Computed values

formula; symmetry; case; functional; remark; energy of substitution [eV]
InScZnO4; R3m; Al substituting for In, 1 in 4; PET-OMat-S (machine-learned potential); -; -2.32
W2Ta2Se7Te; P3m1; selenium-site bromine (Br_{Se}) (site 5 of 7), substitution level 1/21; PET-OMAD-S (machine-learned potential); doubtful: it includes the strain energy of another functional's geometry; 0.94
AlCo2Cr; Fm-3m; chromium-site manganese (Mn_{Cr}), substitution level 1/8; MACE-MPA-0 (machine-learned potential); -; -0.49
CuPt-ordered InGaSb2; R3m; Zn substituting for Ga, 1 in 7; PET-OMat-S (machine-learned potential); -; 0.20
W3MoSi8; P2/m; Ge substituting for Si (site 4 of 4), 1 in 16; MACE-MPA-0 (machine-learned potential); -; 0.72
Al3Ga3As2Sb4; P1; aluminum-site tin (Sn_{Al}) (next to 2 As and 2 Sb), substitution level 1/6; vdW-DF; doubtful: it includes the strain energy of another functional's geometry; 1.10
Nb2C; P-3m1; P substituting for C, under -1% of biaxial strain in the (0001) plane, 1 in 9; DFT (PBEsol); -; 1.37
NbSiC2; P3m1; carbon-site phosphorus (P_{C}) (next to 3 Si), substitution level 1/16; MACE-MPA-0 (machine-learned potential); -; 0.25
rocksalt cadmium(II) oxide; -; oxygen-site chlorine (Cl_{O}), substitution level 1/16; DFT (PBE); doubtful; 1.45
Ga2ScInO6; R3; scandium-site germanium (Ge_{Sc}), substitution level 1/4; DFT (PBEsol); -; 6.29
GaAl2InSc4N8; P2/m; aluminum-site silicon (Si_{Al}), substitution level 1/4; r2SCAN meta-GGA; -; 2.30
WMoO6; P4mm; molybdenum-site vanadium, substitution level 1/4; PW91; -; 0.41
Ge3SiO8; C2/m; Bi substituting for Ge (site 1 of 2), 1 in 9; DFT (PBEsol); -; 4.71
NiCo2Ti3Si3; Amm2; titanium-site hafnium (Hf_{Ti}) (15-fold site), substitution level 1/12; DFT (PBE); -; 0.12
lanthanum copper oxysulfide (LaCuOS); P4/nmm; sulfur-site arsenic (As_{S}), substitution level 1/8; SevenNet-0 (machine-learned potential); -; 1.29
AlGa3Sb4; Pm; aluminum-site germanium (Ge_{Al}) (site 1 of 2), substitution level 1/4; DFT (PBE); -; 0.90